Calculated properties

crystal & symmetry & case & theory & remark & result \\
\hline
ordered Sn$_{0.25}$Ge$_{0.375}$Si$_{0.375}$ & P3m1, #156 & - & SevenNet-l3i5 (machine-learned potential) & - & cell volume per atom 25.1 Å^3/atom \\
ZnCuCs$_6$Cl$_{10}$ & I-42m, #121 & - & PET-OMat-S (machine-learned potential) & without LO-TO splitting & highest phonon wavenumber at q = 0 (without LO–TO splitting) 276 cm^-1 \\
HfY$_2$GeO$_7$ & Cm, #8 & - & r2SCAN+rVV10 & - & conduction-band effective mass 0.60 m_0 \\
ZnCdSSe & P3m1, #156 & - & PBEsol & - & conduction-band effective mass 0.09 m_0 \\
rutile titanium(IV) oxide & P4$_2$/mnm, #136 & - & PBE & - & total-energy difference E − E_Pbca 16.16 meV atom⁻¹ \\
CdNaHBr$_2$ & Pmmm, #47 & - & r2SCAN+D3(BJ) & - & conduction-band effective mass 0.42 m_0 \\
Mn2Fe3Ni5 & P2/m & -1.5% biaxial strain in the (001) plane & MACE-MPA-0 (machine-learned potential) & - & energy relative to the unstrained structure 4.464 meV atom⁻¹; average in-plane stress (tensile positive) -4.199 GPa \\
Al$_2$GaInO$_6$ & R3, #146 & +2% uniaxial strain along [0001] & HSE06@PBE & - & computed minimum vertical band gap 5.069 eV \\
MoSeTe & P-3m1, #164 & - & LDA & - & cell volume per atom 21.5 Å^3/atom \\
IrAl5 & R-3c & - & PBEsol & - & D$_{calc}$ 6.073 g cm⁻³; mean NN distance 2.681 Å; unit cell dimension a 4.668 Å; c 28.44 Å; mean bond length between the Ir site and its 12 nearest neighbours 2.761 Å \\
cubic germanium(II) selenide & - & - & MACE-MPA-0 (machine-learned potential) & - & Voigt–Reuss–Hill shear modulus 33.24 GPa; VRH-averaged elastic modulus E 84.67 GPa; elastic stiffness c11 159.3 GPa; elastic stiffness c12 13.81 GPa; elastic stiffness c44 18.46 GPa; Poisson's ratio from the Hill-averaged bulk and shear moduli 0.274 \\
Ta$_2$CaSrO$_6$ & Imm2, #44 & -3.6% biaxial strain in the (001) plane & PET-OMAD-S (machine-learned potential) & - & energy relative to the unstrained structure 26.55 meV atom⁻¹; average in-plane stress (tensile positive) -9.793 GPa \\
Zr$_3$CN & R3c, #161 & +3% biaxial strain in the (0001) plane, other dimensions held & PBE & - & electronic density of states near the Fermi level (within about 0.2 eV) 0.781 states/eV per atom \\
ordered HfBr$_{1.5}$Cl$_{1.5}$ & Cm, #8 & +2% biaxial strain in the (001) plane & PBE+D3(BJ) & - & unit cell dimension a 6.157 Å; b-axis length 11.14 Å; c 6.305 Å; D$_{calc}$ 5.400 g cm⁻³; mean NN distance 2.545 Å; minimum first-shell coordination distance d$_{min}$ of Cl 2.467 Å \\
Al$_4$AgCoRu$_2$ & R-3m, #166 & - & LDA & - & computed bandgap 0.00 eV \\
TiVSi$_2$ & Pmmm, #47 & on the lattice of HfTiSi2 & revPBE & - & electronic density of states near the Fermi level (within about 0.2 eV) 0.900 states/eV per atom; average Fermi velocity 3.060 10⁵ m/s \\